First-principles data

Within r²SCAN, SrFe2OS2 (Pmmn) is found to have a formation energy of -1.5 eV per atom. Within r²SCAN+rVV10, Fr₃NaPt₂Sb₄ (Amm2) is found to have a formation energy of -0.5 eV per atom. Mn4Fe5 (I4/mmm) was studied in r²SCAN, where its formation energy equals 0.1 eV per atom. Within r²SCAN+D4, Zr₂IrPtGeAs (P2₁/m) is found to have a formation energy of -1.0 eV per atom. SrHfSnS₅ (P2₁/c) was studied in r²SCAN, where its formation energy equals -1.4 eV per atom. Within r²SCAN, In₂B₃ (C2/m) is found to have a formation energy of 0.0 eV per atom. Pt₃Sb (I4/mmm) was studied in r²SCAN, where its formation energy equals -0.2 eV per atom. La₂BiCoTiN₃ (P4/nmm) was studied in GGA-PBEsol, where its formation energy equals -1.2 eV per atom. HfSn₃ (Pmma) was studied in r²SCAN, where its formation energy equals 0.0 eV per atom. Within r²SCAN, La₅GdTh₈Pu (P3m1) is found to have a formation energy of 0.0 eV per atom. Sr₂YAlO₅ (Ima2) was studied in r²SCAN, where its formation energy equals -3.4 eV per atom. CrMo2BO6 (Pnma) was studied in r²SCAN+U, where its formation energy equals -2.2 eV per atom. Within r²SCAN+rVV10, VCu₂Bi (I4/mmm) is found to have a formation energy of 0.4 eV per atom. YNiNbO₅ (P1̄) was studied in r²SCAN+U, where its formation energy equals -2.9 eV per atom. Within r²SCAN+rVV10, MgHBO2 (C2) is found to have a formation energy of -2.1 eV per atom. Within r²SCAN, Y₂FeC (C2/m) is found to have a formation energy of -0.1 eV per atom. Within r²SCAN+rVV10, Ti₂MoAs₅ (C2/m) is found to have a formation energy of -0.6 eV per atom. Within r²SCAN, TiRu2O6 (P-421m) is found to have a formation energy of -1.9 eV per atom. RaSnWO6 (P-1) was studied in r²SCAN, where its formation energy equals -2.4 eV per atom. Fe₆NiRh₄Ga (Pmmm) was studied in r²SCAN, where its formation energy equals -0.3 eV per atom. Hf3O5 (P21/c) was studied in r²SCAN, where its formation energy equals -3.4 eV per atom. Within r²SCAN, GaHfN₂ (Pm) is found to have a formation energy of -1.3 eV per atom. YRuVO₆ (P1̄) was studied in r²SCAN, where its formation energy equals -2.5 eV per atom. Zr₃Pt₄Sb₄ (Pc) was studied in r²SCAN, where its formation energy equals -1.0 eV per atom.